Calculated properties

crystal; symmetry; functional; remark; formation energy referenced to the I4/mmm phases of CsAuBr3 and CsAuI3 [meV/atom]
orthorhombic CsAuIBr2; Fmmm; r²SCAN; doubtful: it includes the strain energy of another functional's geometry; 0.817